(0001) slab in vacuum with 6 cation layers cleaved from bulk wurtzite ZnO (space group P6_3mc), 2×2 lateral supercell (A = 36 Å²), F⁻ anions added on the positive polar face and H⁺ cations on the negative one, 3 per face
functional: LDA on r2SCAN+rVV10 geometries
remark: not checked against measurements; unsure, as the film's gap is nearly or fully closed in r2SCAN+rVV10; includes the effect of the field from its faces' net charge
excess energy per surface area (mean of both faces, relative to the crystal and free HF at 0 K): 0.603 J/m²
energy relative to the bulk wurtzite (P63mc) phase and free HF at 0 K: 113.4 meV per cation